Computed values

gaseous Mo(CO), name: carbonylmolybdenum by PBE0-D3(BJ)//ωB97X-D3(BJ) -> vertical IE 6.81 eV, adiabatic ionization energy 6.46 eV
gaseous ReO2F2, name: difluorodioxorhenium by B2GP-PLYP-D3(BJ)//ωB97X-D3(BJ) (remark: not checked against measurements) -> vertical IE 9.81 eV, adiabatic ionization energy 9.04 eV, E(neutral) − E(anion) with both at the neutral equilibrium geometry 1.91 eV, adiabatic electron affinity EA_ad 2.61 eV, vertical electron detachment energy of the anion 3.46 eV
gaseous Rh(acac)(C2H4), name: (acetylacetonato)(ethylene)rhodium by PBE0-D3(BJ)//ωB97X-D3(BJ) (remark: not checked against measurements) -> vertical IE 7.06 eV, adiabatic ionization energy 6.93 eV, E(neutral) − E(anion) with both at the neutral equilibrium geometry 0.48 eV, adiabatic electron affinity EA_ad 1.02 eV, vertical electron detachment energy of the anion 1.76 eV
gaseous SnF2(OH), name: difluoro(hydroxo)tin by ωB97M-V//ωB97X-D3(BJ) (remark: not checked against measurements) -> vertical IE 10.43 eV, adiabatic ionization energy 9.39 eV, E(neutral) − E(anion) with both at the neutral equilibrium geometry 3.01 eV, adiabatic electron affinity EA_ad 3.75 eV, vertical electron detachment energy of the anion 4.28 eV
gaseous Mo(MeCp)(CO)2(NO), name: dicarbonyl(methylcyclopentadienyl)(nitrosyl)molybdenum by r2SCAN-D4//ωB97X-D3(BJ) (remark: not checked against measurements; the double hybrid and the other functionals disagree) -> vertical IE 7.76 eV, adiabatic ionization energy 7.56 eV
gaseous SbS, name: antimony monosulfide by CCSD(T)//ωB97X-D3(BJ) (remark: not checked against measurements) -> vertical IE 7.58 eV, adiabatic ionization energy 7.63 eV, E(neutral) − E(anion) with both at the neutral equilibrium geometry 1.53 eV, adiabatic electron affinity EA_ad 1.72 eV, vertical electron detachment energy of the anion 1.71 eV
gaseous GaH3(OH2), name: aquatrihydridogallium by ωB97M-V//ωB97X-D3(BJ) (remark: not checked against measurements) -> vertical IE 10.35 eV, adiabatic ionization energy 9.21 eV, AEA to a weakly bound anionic complex of fragments 0.19 eV, anion VDE (anion is a weakly bound complex of fragments) 1.36 eV
gaseous Ir(SiH3)(CO), name: carbonyl(silyl)iridium by r2SCAN-D4//ωB97X-D3(BJ) (remark: not checked against measurements) -> vertical IE 8.29 eV, adiabatic IE with rearrangement upon ionization 7.75 eV, E(neutral) − E(anion) with both at the neutral equilibrium geometry 1.32 eV, vertical electron detachment energy of the anion 3.13 eV
gaseous MoO(OMe)2, name: dimethoxooxomolybdenum by B2GP-PLYP-D3(BJ)//ωB97X-D3(BJ) (remark: not checked against measurements; a ground state's spin is unsure) -> vertical IE 7.11 eV, adiabatic ionization energy 7.01 eV, E(neutral) − E(anion) with both at the neutral equilibrium geometry 0.26 eV, adiabatic electron affinity EA_ad 0.91 eV
gaseous InH(OiPr), name: hydrido(isopropoxo)indium by r2SCAN-D4//ωB97X-D3(BJ) (remark: not checked against measurements) -> vertical IE 7.62 eV, adiabatic ionization energy 6.78 eV, E(neutral) − E(anion) with both at the neutral equilibrium geometry 1.19 eV, adiabatic electron affinity EA_ad 1.76 eV, vertical electron detachment energy of the anion 2.10 eV
gaseous ZnCl(OiPr), name: chloro(isopropoxo)zinc by r2SCAN-D4//ωB97X-D3(BJ) (remark: not checked against measurements) -> vertical IE 9.43 eV, adiabatic electron affinity EA_ad 0.86 eV, vertical electron detachment energy of the anion 2.28 eV
gaseous Mn(O2CH)2, name: bis(formato)manganese by r2SCAN-D4//ωB97X-D3(BJ) (remark: not checked against measurements) -> vertical IE 9.61 eV, adiabatic ionization energy 8.27 eV
gaseous IrF3Cl, name: chlorotrifluoroiridium by PBE0-D3(BJ)//ωB97X-D3(BJ) (remark: not checked against measurements) -> vertical IE 11.69 eV, E(neutral) − E(anion) with both at the neutral equilibrium geometry 3.99 eV, adiabatic electron affinity EA_ad 4.20 eV, vertical electron detachment energy of the anion 4.47 eV
gaseous SnMe, name: methyltin by CCSD(T)//ωB97X-D3(BJ) (remark: not checked against measurements) -> vertical IE 6.79 eV, adiabatic ionization energy 6.78 eV, E(neutral) − E(anion) with both at the neutral equilibrium geometry 0.88 eV, adiabatic electron affinity EA_ad 0.92 eV, vertical electron detachment energy of the anion 0.95 eV
gaseous Ru(NH2), name: amidoruthenium by PBE0-D3(BJ)//ωB97X-D3(BJ) (remark: not checked against measurements) -> vertical IE 7.24 eV, adiabatic ionization energy 7.25 eV, E(neutral) − E(anion) with both at the neutral equilibrium geometry 0.66 eV
gaseous HF, name: hydrogen fluoride by CCSD(T)//ωB97X-D3(BJ) -> vertical IE 16.17 eV